Calculated properties

[r2SCAN+rVV10] Nb2Mo2Mn8InAlSn2 [P4/mmm]: ρ = 7.87 g cm⁻³, energy relative to competing phases = 58 meV per atom, cohesive energy E_c = 4.24 eV per atom, total density of states (TDOS) at E_F = 0.44 per eV per atom
[r2SCAN meta-GGA] orthorhombic intermetallic CoInSn2 [Imma]: ρ = 7.92 g cm⁻³, energy relative to competing phases = 81 meV per atom, cohesive energy E_c = 3.33 eV per atom, total density of states (TDOS) at E_F = 0.33 per eV per atom
[r2SCAN+rVV10] ZrP2S6 [C2/m]: ρ = 2.59 g cm⁻³, energy relative to competing phases = 99 meV per atom, cohesive energy E_c = 4.20 eV per atom
[r2SCAN+rVV10] orthorhombic B2 Ba1 C4 [Cmcm]: ρ = 3.68 g cm⁻³, cohesive energy E_c = 6.81 eV per atom, total density of states (TDOS) at E_F = 0.039 per eV per atom